Simulation summary

BaCa₂IrO₅ (Immm) was studied in r²SCAN, where its ρ equals 6.50 g/cc.